First-principles data

Compound; Functional; Remark; Result
elementary step OC(O)CC(O)O* + * → OC(O)CCO* + O* on Ir(100); r2SCAN+rVV10//rev-vdW-DF2; "the same calculation in rev-vdW-DF2 missed its lab check; the saddle has no imaginary mode on a rigid slab"; forward barrier E_a,fwd, referenced to the adsorbed reactant 0.79 eV
cyclo[CHCHCHCHCHCHCHCH]* → cyclo[CCHCHCHCHCHCHCH]* + H* step on η2-CuAl(001) (Al/Cu termination, axes b < c < a); optB88-vdW//rev-vdW-DF2; "the same calculation in rev-vdW-DF2 missed its lab check; a much lower path may exist"; "forward barrier E_a,fwd, referenced to the adsorbed reactant 1.87 eV; saddle-point energy with respect to the gaseous reactant -0.72 eV"